In₂Rb₂SSe₃ in Pm | SevenNet-l3i5 (machine-learned potential) | speed of sound (shear waves, polycrystal): 1.732 km/s | Debye temperature from elastic wave velocities: 188.0 K
As₂FeHf₄Zr₂ in Amm2 | HSE06 | speed of sound (shear waves, polycrystal): 2.840 km/s | Debye temperature from elastic wave velocities: 352.2 K